Simulation summary

TASK predicts that N_O defect near the interface between amorphous SiO2 and the amorphous InGaZnO4 beneath it (at a depth of 0.8 Å in amorphous InGaZnO4 from interface 1, with 1 Ga, 1 In and 1 Si nearest neighbors) (remark: one site in one model; a metastable level in HSE06; the glass itself may hold the carrier; includes a wider rearrangement of the stack; not converged with the cell's size; the same calculation in HSE06 missed its lab check) has a thermodynamic charge-state transition energy (+3/+2) measured from the valence band top of amorphous InGaZnO4 of 2.06 eV and a thermodynamic charge-state transition energy (+2/+1) measured from the valence band top of amorphous InGaZnO4 of 0.57 eV.